{"compound": "Ru2Ir", "space_group": "C2/m", "system": "(001) surface, 18.7 Å film", "method": "vdW-DF-cx", "WF [eV]": 4.97}
{"compound": "Hf2Zr3S10", "space_group": "C2/m", "method": "PBE+D3(BJ)", "formation enthalpy [eV/atom]": -1.68}